{"compound": "PuInRb2O6", "space_group": "Fm-3m", "method": "r2SCAN shifted to the HSE06 gap", "zero-frequency electronic refractive index": 2.28, "electronic dielectric constant": 5.19, "real part of the complex refractive index at 589 nm": 2.49, "direct absorption onset at α = 1 μm⁻¹ [eV]": 2.76, "calculated absorption onset relative to the band gap [eV]": 0.15, "direct absorption onset at α = 10 μm⁻¹ [eV]": 2.84}
{"compound": "Tb2MnGa6", "space_group": "Fm-3m", "method": "DFT-r2SCAN", "spectral position of the reflectivity minimum [nm]": 420, "R at the reflectance dip [%]": 52}
{"compound": "SnGa6Mg12", "space_group": "R-3", "method": "DFT-r2SCAN", "ρλ product along the least favorable axis [×10⁻¹⁶ Ω m²]": 15.6}
{"compound": "CrScK2O4", "space_group": "P2/m", "method": "r2SCAN+U", "me* [m₀]": 2.20}
{"compound": "ZrCuAgS3", "space_group": "Pnma", "method": "DFT-r2SCAN", "me* [m₀]": 0.76}
{"compound": "CuPtNiTa", "space_group": "I-4m2", "method": "DFT-r2SCAN", "G [GPa]": 72.1, "E [GPa]": 197, "Poisson coefficient": 0.36, "mass density [g/cm³]": 15.2, "bulk modulus [GPa]": 240, "AU": 3.1}
{"compound": "Hf2TiTaN", "space_group": "P4/mmm", "method": "DFT-r2SCAN", "mean atomic volume [A^3/atom]": 16.4}
{"compound": "DyMn6Ge6", "space_group": "P6/mmm", "method": "DFT-r2SCAN", "ρλ product along the least favorable axis [×10⁻¹⁶ Ω m²]": 91.7}
{"compound": "Fe2K3Cl9", "space_group": "P-3m1", "method": "DFT-HSE06", "max abs(m) in Fe atomic spheres [Bohr magnetons]": 4.01, "max abs(m) in Cl atomic spheres [Bohr magnetons]": 0.14}
{"compound": "In3Cu8Sc", "space_group": "R3m", "method": "DFT-r2SCAN", "ρλ product along the least favorable axis [×10⁻¹⁶ Ω m²]": 26.0}
{"compound": "C14H26MgO20S2", "space_group": "P-1", "method": "r2SCAN+rVV10", "ΔEf [eV atom⁻¹]": -0.87}
{"compound": "Sr7Al4Sn9", "space_group": "Fmm2", "method": "DFT-r2SCAN", "ρλ product along the least favorable axis [×10⁻¹⁶ Ω m²]": 106}
{"compound": "Pt3Pd4V", "space_group": "Immm", "method": "DFT-r2SCAN", "density of states at the Fermi level with spin-orbit coupling [per eV per atom]": 0.99}
{"compound": "TaRu6In5", "space_group": "Cmmm", "method": "DFT-r2SCAN", "bulk modulus [GPa]": 196}
{"compound": "PtAg2Tl2O6", "space_group": "C2/m", "method": "r2SCAN+SOC", "hole-band spin splitting [meV]": 0.00, "linear-in-k valence-band spin-splitting parameter [eV Å]": 0.00, "conduction-band spin splitting [meV]": 0.00, "linear spin-splitting coefficient of the conduction band [eV Å]": 0.00}
{"compound": "Sc3Hf3MnTe2", "space_group": "P-62m", "method": "DFT-r2SCAN", "saturation magnetization [T]": 0.19, "spin polarization P at the Fermi energy [%]": 3}
{"compound": "CuPt2Mn", "space_group": "I4/mmm", "method": "DFT-r2SCAN", "plasma energy [eV]": 5.39, "root-mean-square Fermi velocity [×10⁵ m/s]": 6.52, "ρ·λ [×10⁻¹⁶ Ω m²]": 11.5, "lowest plasma frequency ωp [eV]": 5.05, "ħω_p (max) [eV]": 5.55, "product of resistivity and electron mean free path along the most favourable axis [×10⁻¹⁶ Ω m²]": 10.7}
{"compound": "La3Ge3Br2", "space_group": "C2/m", "method": "r2SCAN+rVV10", "real part of the dielectric function at 633 nm": 9.7, "ε″(633 nm)": 9.6}
{"compound": "Mn(BF4)2", "space_group": "C2/m", "method": "r2SCAN+U+rVV10", "magnetic moment per atom [μB per atom]": 0.45}
{"compound": "Nb5MgO8", "space_group": "P4/m", "method": "DFT-r2SCAN", "shortest Nb–O bond length [Å]": 2.02, "shortest Mg–O bond length [Å]": 2.77}
{"compound": "IrSc3O", "space_group": "Cmcm", "method": "DFT-r2SCAN", "stiffness coefficient c44 [GPa]": 46.9, "stiffness coefficient c55 [GPa]": 78.4, "stiffness coefficient c66 [GPa]": 74.1}
{"compound": "PtF5", "space_group": "P21/c", "method": "r2SCAN+rVV10", "calculated energy gap [eV]": 0.00}
{"compound": "ScYS2Br2", "space_group": "Pmm2", "method": "r2SCAN+rVV10 shifted to the HSE06 gap", "zero-frequency electronic refractive index": 2.18, "electronic dielectric constant": 4.76, "real part of the complex refractive index at 589 nm": 2.29, "birefringence in the long-wavelength limit": 0.136, "birefringence at a wavelength of 589 nm": 0.193, "Vd": 14}
{"compound": "SnCrRbS4", "space_group": "Pm", "method": "r2SCAN+rVV10", "occupation n_5p per Sn atom": 2.0, "occupation n_3p per S atom": 4.7, "S 3p-band center vs. VBM (occupied states) [eV]": -2.14}